DFT results

Q: What does DFT (r2SCAN) give for an O atom (bonded to 4 In at 2.10 to 2.22 Å) in am-In2O3 (quenched structure 5, no defects) (remark: such values missed their lab check; a learned potential made the glass)?
A: The ¹⁷O quadrupolar coupling constant C_Q is -1.23 MHz and the quadrupolar asymmetry parameter ηQ is 0.41.

Task: estimate the DFT (r2SCAN) result for an O atom (bonded to 1 In and 2 Ga; 3.96 Å from the defect) at an O vacancy (charge +2; the missing O was bonded to 3 In and 1 Ga; nearest metals In at 2.1 Å, Ga at 2.2 Å, In at 2.3 Å, In at 2.6 Å and Ga at 3.4 Å) in amorphous indium gallium oxide with an atomic In:Ga ratio of 1:1 (remark: such values missed their lab check; a learned potential made the glass).
Answer: ¹⁷O quadrupolar coupling constant C_Q -2.58 MHz and quadrupolar asymmetry parameter ηQ 0.56

Q: What does DFT (r2SCAN) give for an O atom (bonded to 1 Ga and 3 Zn at 1.85 to 2.04 Å) in amorphous gallium zinc oxide with an atomic Ga:Zn ratio of 1:1 (quenched structure 6, no defects) (remark: such values missed their lab check; a learned potential made the glass)?
A: The ¹⁷O quadrupolar coupling constant C_Q is -1.83 MHz and the quadrupolar asymmetry parameter ηQ is 0.79.

Q: What does DFT (r2SCAN) give for an O atom (bonded to 3 Ga at 1.82 to 1.92 Å) (the higher in coupling of 2 such) in amorphous gallium zinc oxide with an atomic Ga:Zn ratio of 5:1 (quenched structure 4, no defects) (remark: such values missed their lab check; a learned potential made the glass)?
A: The ¹⁷O quadrupolar coupling constant C_Q is 5.71 MHz and the quadrupolar asymmetry parameter ηQ is 0.17.

Task: estimate the LAK on r²SCAN geometries result for an O atom (bonded to 1 Ga and 3 Zn; 3.01 Å from the defect) at an O vacancy (charge +2; the missing O was bonded to 1 Ga and 3 Zn; nearest metals Zn at 2.2 Å, Zn at 2.3 Å, Zn at 2.3 Å, Ga at 2.7 Å and Zn at 3.2 Å) in a-InGaZnO (In:Ga:Zn = 1:1:2) (remark: such values missed their lab check; a learned potential made the glass).
Answer: ¹⁷O quadrupolar coupling constant C_Q 2.22 MHz

Q: What does HSE06 on r²SCAN geometries give for an O atom (bonded to 1 Ga and 3 Zn; 3.65 Å from the defect) at interstitial H (charge +1; as a hydroxyl; nearest metals Zn at 2.2 Å, Zn at 2.4 Å, Ga at 2.4 Å, In at 2.7 Å and Zn at 2.8 Å) in a-InGaZnO (In:Ga:Zn = 1:3:6) (remark: such values missed their lab check; a learned potential made the glass)?
A: The ¹⁷O quadrupolar coupling constant C_Q is 2.60 MHz.

Q: What does HSE06 on r²SCAN geometries give for an O atom (bonded to 2 In and 1 Zn; to 2 In and 2 Zn without the defect; 2.56 Å from the defect) at an O vacancy (charge +2; the missing O was bonded to 4 In and 1 Zn; nearest metals Zn at 2.3 Å, In at 2.4 Å, In at 2.4 Å, In at 2.5 Å and In at 2.8 Å) in amorphous indium zinc oxide with an atomic In:Zn ratio of 2:1 (remark: such values missed their lab check; a learned potential made the glass; includes a lasting rearrangement of the glass)?
A: The ¹⁷O quadrupolar coupling constant C_Q is 5.91 MHz.

Task: estimate the HSE06 on r²SCAN geometries result for an O atom (bonded to 3 Ga at 1.80 to 2.04 Å) in amorphous Ga-Zn oxide (Ga:Zn = 2:1) (defect-free, quenched sample 6) (remark: such values missed their lab check; a learned potential made the glass).
Answer: ¹⁷O quadrupolar coupling constant C_Q 6.05 MHz

Task: estimate the DFT (r2SCAN) result for an O atom (bonded to 3 In and 1 Ga; 3.21 Å from the defect) at interstitial H (charge -1; as H on metal; nearest metals In at 1.8 Å, In at 1.8 Å, Ga at 3.0 Å, Ga at 3.1 Å and In at 3.3 Å) in amorphous In-Ga oxide (In:Ga = 2:1) (remark: such values missed their lab check; a learned potential made the glass; usually not the lowest form at this charge; the sign means little, as η is near 1).
Answer: ¹⁷O quadrupolar coupling constant C_Q 2.57 MHz and quadrupolar asymmetry parameter ηQ 0.91

Task: estimate the LAK on r²SCAN geometries result for an O atom (bonded to 4 In; 2.78 Å from the defect) at an O vacancy (charge +2; the missing O was bonded to 3 In and 1 Zn; nearest metals In at 2.2 Å, In at 2.4 Å, In at 2.4 Å, Zn at 2.9 Å and Ga at 3.5 Å) in a-InGaZnO (In:Ga:Zn = 2:1:1) (remark: such values missed their lab check; a learned potential made the glass; includes a lasting rearrangement of the glass).
Answer: ¹⁷O quadrupolar coupling constant C_Q -2.86 MHz

Task: estimate the HSE06 on r²SCAN geometries result for an O atom (bonded to 2 In and 1 Ga; 2.40 Å from the defect) at an O vacancy holding one H (charge -1; as H on metal; the missing O was bonded to 3 In; nearest metals In at 1.8 Å, In at 2.2 Å, In at 2.2 Å, In at 2.9 Å and In at 3.6 Å) in amorphous In-Ga-Zn oxide (In:Ga:Zn = 10:1:1) (remark: such values missed their lab check; a learned potential made the glass; it may ionize in a larger cell; metals trap two of the electrons, and in HSE06 such forms are almost never as stable as charge +1).
Answer: ¹⁷O quadrupolar coupling constant C_Q 3.68 MHz

Q: What does HSE06 on r²SCAN geometries give for an O atom (bonded to 3 In; 2.95 Å from the defect) at interstitial H (charge -1; as H on metal; nearest metals Zn at 1.6 Å, In at 1.9 Å, Zn at 2.5 Å, Ga at 3.5 Å and Ga at 3.5 Å) in amorphous InGaZnO4 (remark: such values missed their lab check; a learned potential made the glass; usually not the lowest form at this charge)?
A: The ¹⁷O quadrupolar coupling constant C_Q is 5.89 MHz.

Q: What does DFT (r2SCAN) give for an O atom (bonded to 4 Zn; 3.01 Å from the defect) at an O vacancy (charge +2; the missing O was bonded to 1 Ga and 3 Zn; nearest metals Zn at 2.1 Å, Ga at 2.3 Å, Zn at 2.5 Å, Zn at 2.7 Å and Zn at 2.9 Å) in amorphous gallium zinc oxide with an atomic Ga:Zn ratio of 1:2 (remark: such values missed their lab check; a learned potential made the glass; includes a lasting rearrangement of the glass)?
A: The ¹⁷O quadrupolar coupling constant C_Q is -1.81 MHz and the quadrupolar asymmetry parameter ηQ is 0.29.

Task: estimate the HSE06 on r²SCAN geometries result for an O atom (bonded to 3 Ga at 1.82 to 1.92 Å) in a-InGaZnO (In:Ga:Zn = 1:4:1) (quenched structure 4, no defects) (remark: such values missed their lab check; a learned potential made the glass).
Answer: ¹⁷O quadrupolar coupling constant C_Q 5.56 MHz

Task: estimate the HSE06 on r²SCAN geometries result for an O atom (bonded to 1 In and 2 Ga at 1.85 to 2.20 Å) in amorphous In-Ga-Zn oxide (In:Ga:Zn = 3:2:1) (defect-free, quenched sample 6) (remark: such values missed their lab check; a learned potential made the glass).
Answer: ¹⁷O quadrupolar coupling constant C_Q 5.73 MHz

Task: estimate the HSE06 on r²SCAN geometries result for an O atom (bonded to 3 Ga; to 1 In and 2 Ga without the defect; 1.74 Å from the defect) at interstitial H (charge -1; as a hydroxyl; nearest metals Ga at 2.4 Å, In at 2.7 Å, Ga at 2.8 Å, Ga at 3.1 Å and Ga at 3.2 Å) in amorphous In-Ga oxide (In:Ga = 1:2) (remark: such values missed their lab check; a learned potential made the glass; metals trap two of the electrons, and in HSE06 such forms are almost never as stable as charge +1; includes a lasting rearrangement of the glass).
Answer: ¹⁷O quadrupolar coupling constant C_Q 4.20 MHz